Computed values

| compound | symmetry | theory | remark | energy of mixing from CoSn2 and CoPb2 in the I4/mcm structure [meV/atom] |
|---|---|---|---|---|
| orthorhombic CoSnPb | Ima2, No. 46 | hybrid DFT (HSE06) | doubtful: the cell and its end members may not have kept one structure | 30.04 |